Simulation summary

| Crystal | Symmetry | System | Theory | Remark | Result |
|---|---|---|---|---|---|
| interstitial H in a non-crystalline In-Si-Zn mixed oxide (In:Si:Zn = 3:1:2 by moles of metal) | - | - | HISS | a learned potential made the glass; not checked against measurements; leaves out levels buried in the valence band; some of its traps are shallow in r2SCAN, and may ionise in a larger cell | std. dev. over sites of the occupied Kohn-Sham defect eigenvalue, charge -1, hydroxyl adjacent to two trapped electrons 0.53 eV |
| Nb-substituted NiAl(100) (Al-terminated, one Al → Nb, site depth 2.9 Å) | - | - | rev-vdW-DF2 | this method missed its lab check on pure metals; the clean slab may be magnetic | formation energy of substitutional Nb on the Al site (referenced to the elemental solids) 1.43 eV |
| In-Ga-Zn oxide (amorphous, 2:1:3 metal atomic ratio) | - | Zn atom (bonded to 4 O; 2.78 Å from the defect) at interstitial H (charge -1; as a hydroxyl; nearest metals Zn at 2.2 Å, In at 2.4 Å, In at 2.6 Å, Zn at 2.7 Å and Zn at 2.8 Å) | LAK on r²SCAN geometries | such values missed their lab check; a learned potential made the glass; it may ionize in a larger cell; metals trap two of the electrons, and in HSE06 such forms are almost never as stable as charge +1 | ⁶⁷Zn quadrupolar coupling constant C_Q 27.1 MHz |
| amorphous gallium-zinc oxide (1:5 Ga:Zn) | - | Ga atom (bonded to 4 O; 3.04 Å from the defect) at an O vacancy holding one H (charge -1; as H on metal; the missing O was bonded to 4 Zn; nearest metals Zn at 1.6 Å, Zn at 1.8 Å, Zn at 1.8 Å, Zn at 2.5 Å and Zn at 3.4 Å) | LAK on r²SCAN geometries | such values missed their lab check; a learned potential made the glass; metals trap two of the electrons, and in HSE06 such forms are almost never as stable as charge +1 | ⁷¹Ga quadrupole coupling constant (C_Q) 18.1 MHz |
| amorphous Al₂O₃ capacitor with Mo(110) electrodes and 6.2 excess O atoms per nm² | - | Al atom (bonded to 4 O at 1.78 to 1.90 Å and 1 Mo at 3.14 Å; 2.2 Å from the defect's centre; 2.4 Å into the amorphous Al2O3 from the electrode's outer plane) at an O vacancy (1.2 Å outside the electrode's outer plane) in a stack | LAK ΔSCF on r²SCAN geometries | atoms' shifts narrowly missed their lab check; one small model of the interface; the stack has a lower, rebuilt form; the shift's zero is unsure by a few tenths of an eV; the frozen core made Al's shifts 12% off in test molecules | Al 2p core-level shift relative to the mean binding energy 3 to 5.5 Å from the metal in defect-free amorphous Al₂O₃ -1.18 eV |
| WF₆ + CH₃SH → W(CH₃S)F₅ + HF (gas-phase protonolysis) | - | - | r²SCAN-D4//ωB97X-D3(BJ) | the same calculation in ωB97M-V missed its lab check on activation energies | H(TS) − H(separated reactants) at 298 K on the singlet (S = 0) surface 76.1 kJ mol⁻¹ |
| (CH3)3CNH2 adsorbed on Mo(110) precovered with 10.7 F per nm² | - | 1.12 nm² cell | rev-vdW-DF2 | the layer rearranges into a higher form than its reference, and a lower one may exist; the layer has a lower arrangement that the search missed | Bader charge on the adsorbate (net) 0.17 e; adsorbate-induced work function change -0.75 eV; largest harmonic frequency of the adsorbed species 3329 1/cm |
| hydroxylated (001) surface of monoclinic HfO₂ with 7.6 bridging OH groups per nm² | - | Si atom (in Cl5Si2; bonded to 3 Cl and Si) of the adsorbed product of the step O-H* + Si2Cl6 → O-Si(SiCl3)Cl2* + HCl (SiCl3 = trichlorosilyl), adsorbate coverage of 0.95 per nm² | HSE06 ΔSCF on r²SCAN+rVV10 geometries | its lab check passed, but had no case like this; the product may have lower forms | E_B(Si 2p3/2) (adsorbate-free surface E_vac = 0, calibrated to one experimental line) 107.23 eV |
| the aqueous cleavage of the Al-O bond of Al(OH)F(H2O)-OAl(OH)2(H2O) (a cluster model of Al2O3) by HCl | - | 3 further explicit waters, etchant at 1 mol/L, its parts already together, a path on which the metal first binds the new group | LC-ωPBE-D3(BJ)/SMD//B3LYP-D4 | this method missed its lab check; includes the metal's uptake of water; the metal may hold too few waters; forms with a further bridge, which can be much lower, were left out | Gibbs free energy change ΔG on going from the separated reactants to the second TS (Al–O scission) at 25 °C -2.6 kJ mol⁻¹ |
| C | Fd-3m | In on C's site next to a vacancy of C, in the lowest form on its migration path | r²SCAN | depends on the cell's size; this method missed its lab check | P_min (q = -2, E_F at VBM), lowest principal value of the elastic dipole tensor P_ij (P > 0 for expansion) 5.8 eV; P_2 (principal elastic dipole components ordered P_1 ≤ P_2 ≤ P_3, positive = expansive), q = -2, E_F = E_VBM 41.0 eV; highest principal component of the elastic dipole tensor, P_max (charge state -2, Fermi level at the valence band maximum, positive for expansion of the host) 48.0 eV |
| bare ZrN(100) | - | ordered monolayer of the carboxylic acid C11H5F17O2 (R-COOH → RCOO* + ½ H2, R = 1H,1H,2H,2H-perfluorodecyl) | rev-vdW-DF2 | this kind of calculation missed its lab check | grafting density giving the lowest per-molecule energy (of 2.73, 3.18 and 3.82) 2.73 molecules/nm² |
| SiH₂Cl₂ adsorbed on the Si-terminated (011) surface of MnP-type RhSi (axes b < a < c) with 12.6 Si per nm² adsorbed beforehand | - | surface cell area 1.58 nm² | rev-vdW-DF2 | the search may have missed a lower arrangement of the layer | Bader charge on the adsorbate (net) -0.06 e; adsorbate-induced work function change 0.05 eV; largest harmonic frequency of the adsorbed species 2214 1/cm |
| clean wurtzite ZnO(101̄0) | - | ordered monolayer of the amine C8H19N (R-NH2 → RNH2*, R = octyl), molecules packed at 4.47 per nm², 3 to a cell | optB88-vdW on rev-vdW-DF2 geometries | this kind of calculation missed its lab check; such changes were mostly too negative | ΔΦ (vacuum level shift, no band bending) -2.61 eV |
| low-cristobalite SiO₂(101) (single-silanol coverage: 4.9 nm⁻²) | - | band of the rock of CH3 bonded to O (4 modes per cell) at the reacting site after the step O-Hf(OMe)3* + H2O → O-Hf(OH)(OMe)2* + MeOH (earlier: Hf(OMe)4 monomer binds at O-H and loses OMe as MeOH), cell area 1.6 nm² | PBEsol | not checked against measurements; the product may have lower forms; rough, from few k-points | total in-plane IR intensity per cell (both components added) 64 km/mol |
| boron- and lanthanum-codoped wurtzite AlN, with 4.17% and 4.17% of cation sites occupied, respectively | - | fully relaxed, single Al₄₄B₂La₂N₄₈ SQS | r²SCAN+rVV10 | - | mean La charge state from Bader partitioning, positive for electron loss 1.79 e |
| gallium(III) phosphide (GaP) | - | Crᵢ migration, path: the lowest for long-range travel, charge +1 | PBEsol | not checked against measurements | lowest eigenvalue of the saddle-point elastic dipole tensor relative to the orientation-averaged ground state (positive for lattice expansion) 1.0 eV; intermediate principal component of the activation elastic dipole, saddle point minus orientation-averaged ground state (positive if it expands the crystal) 4.3 eV; largest principal value of the saddle-point elastic dipole tensor relative to the orientationally averaged ground-state dipole tensor (positive for lattice expansion) 4.3 eV |